a hexagonal Ag3In(0001) slab in P6_3/mmc (slab thickness = 9.5 Å) was studied in r²SCAN+D3(BJ)+SOC, where its surface energy equals 1.09 J/m².

Within DFT-PBEsol, the (11-20) surface of LuTeH in P-6m2 (3.9 Å film) is found to have an electron affinity of 4.79 eV.

Within hybrid DFT (HSE06), rhombohedral Ba2Mg17 in R-3m is found to have a density of states within about 0.4 eV of the Fermi level of 0.439 states/eV per atom.

monoclinic Sb2TeSeBr2 in Pm was studied in MACE-MPA-0+D3(BJ) (machine-learned potential), where its bulk modulus equals 20 GPa.

Within DFT (LDA), monoclinic Ti3Te2Se2 in Pm (remark: doubtful: it includes the strain energy of another functional's geometry) is found to have a formation energy of -1.03 eV per atom.

Within r²SCAN+rVV10, the (10-10) surface of WCo4Al in P-3m1 (4.0 Å film) is found to have a work function of 4.55 eV.

Within r²SCAN+rVV10, an orthorhombic SrPdNiAl5(100) slab in Imm2 (slab thickness = 10.1 Å) is found to have a density of states within about 0.2 eV of the Fermi level of 0.533 states/eV per atom.

A neutral barium vacancy (site 2 of 2) in monoclinic Ba2HfTe4 in P2_1/m (supercell of 28 atoms) was studied in hybrid DFT (HSE06), where its theoretical widest gap near the Fermi level equals 2.132 eV and its theoretical gap between filled and empty levels equals 0.000 eV.